ordered Na₀.₇₅Li₀.₂₅Cl₀.₇₅Br₀.₂₅ (space group P4/mmm) by DFT-r2SCAN => harmonic mean of the directional hole effective masses 1.252 m0, maximum zone-centre phonon frequency ω_max of the modelled cell 217.9 cm-1
Al₃Rh₂Ti (space group P4/mmm) by HISS => mean atomic volume 13.9 Å³ per atom
As₂BTi₆ (space group P6̄2m) by DFT-HSE06 => D(E) averaged from about 0.2 eV below to about 0.2 eV above EF 0.254 states/eV per atom, VRH shear modulus G 112.7 GPa, VRH Young's modulus 274.4 GPa, elastic stiffness c11 329.8 GPa, elastic stiffness c12 98.56 GPa, elastic stiffness c13 93.82 GPa
BGa₂P₃ (space group Cmc2₁) by DFT-r2SCAN => lowest q = 0 optical phonon frequency ν_opt (minus sign if imaginary) 103.3 cm-1, mean electronic dielectric constant ε∞ 9.735, n∞ (orientational average) 3.120